DFT results

Task: estimate the HSE06 result for HfTiO₄ (hafnium titanium oxide) in P-4m2, no. 115.
Answer: theoretical min. direct gap 3.934 eV

Task: estimate the PBEsol result for CsCl-type RuNb.
Answer: DOS near E_F (about ±0.2 eV) 1.508 states/eV per atom, average v_F 3.238 10⁵ m/s and ΔE (vs. P4/mmm phase) 24.47 meV/atom

Q: What does PBEsol give for Hf₂TiC₂N in I4mm, no. 107 (-3% strain applied along the [110] axis)?
A: The unit cell dimension a is 3.126 Å, the unit-cell edge length c is 13.56 Å, the calculated density is 11.11 g/cm3, the avg. NN distance r_NN is 2.171 Å, the distance from nitrogen to the closest atom in its first coordination shell is 2.171 Å and the first-shell N bond distance (max.) is 2.345 Å.

Q: What does HSE06@PBE give for HfPtS₄ (hafnium platinum sulfide) in P2/m, no. 10?
A: The theoretical min. direct gap is 1.779 eV.